DFT results

Q: What does DFT-r2SCAN give for tetragonal Ti2CrSi2 (P4/mbm)?
A: The mean interband ε2 from 800 to 2500 nm is 33.

Q: What does DFT-r2SCAN give for La2IrPdAg (P4/nmm)?
A: The mean interband ε2 from 800 to 2500 nm is 29.

Q: What does DFT-r2SCAN give for orthorhombic Lu2FeB6 (Pbam)?
A: The mean interband ε2 from 800 to 2500 nm is 17.

Q: What does DFT-r2SCAN give for Ca3AuGe3 (C2/m)?
A: The mean interband ε2 from 800 to 2500 nm is 11.